Calculated properties

According to DFT-PBEsol, AlLuMgO₄ (space group R3m) (remark: doubtful) has a hole conductivity effective mass (directional harmonic mean) of 1.898 m_e.
According to DFT-r2SCAN, Bi₂Al₂Pt₄Zr₃Hf (space group C2) has a hole conductivity effective mass (directional harmonic mean) of 0.594 m_e and a formation energy referenced to the I-42d phases of Zr₂Pt₂AlBi and Hf₂Pt₂AlBi of -0.206 meV atom⁻¹.
At the rev-vdW-DF2 level, a 2D sheet of GaInSSe (space group Cm) (layer count 1) shows a hole conductivity effective mass (directional harmonic mean) of 0.743 m_e.
According to DFT-r2SCAN, Zn2GaNO2 (space group Cmc21) has a hole conductivity effective mass (directional harmonic mean) of 0.664 m_e.
At the DFT-r2SCAN level, BiSrBaCl (space group Cm) shows a hole conductivity effective mass (directional harmonic mean) of 0.507 m_e, an arithmetic mean of the Voigt and Reuss shear moduli of 8.59 GPa, an isotropic Young's modulus in the Voigt–Reuss–Hill (VRH) scheme of 22.75 GPa, a VRH Poisson's ratio of 0.324, an aggregate compressional wave velocity V_P of 2.552 km s⁻¹ and an isotropic aggregate V_S of 1.302 km s⁻¹.
At the DFT-PBEsol level, Hg₄Mg₂SeS₅ (space group P1) shows a hole conductivity effective mass (directional harmonic mean) of 0.167 m_e, an arithmetic mean of the Voigt and Reuss shear moduli of 15.87 GPa, an isotropic Young's modulus in the Voigt–Reuss–Hill (VRH) scheme of 43.59 GPa, a highest Gamma-point phonon wavenumber of the calculated cell of 344.1 cm^-1, a formation energy referenced to the Cm phases of MgHg₂S₃ and MgHg₂Se₃ of 5.714 meV atom⁻¹ and a VRH Poisson's ratio of 0.373.
According to DFT-PBEsol, Bi₃Mg₄Li₄As (space group P-43m) has a hole conductivity effective mass (directional harmonic mean) of 0.124 m_e, an arithmetic mean of the Voigt and Reuss shear moduli of 25.63 GPa, an isotropic Young's modulus in the Voigt–Reuss–Hill (VRH) scheme of 62.55 GPa, a highest Gamma-point phonon wavenumber of the calculated cell of 359.8 cm^-1, a formation energy referenced to the F-43m phases of LiMgAs and LiMgBi of 19.42 meV atom⁻¹ and a VRH Poisson's ratio of 0.220.
According to DFT (LDA), AlCuSSe (space group Cc) has a hole conductivity effective mass (directional harmonic mean) of 0.477 m_e.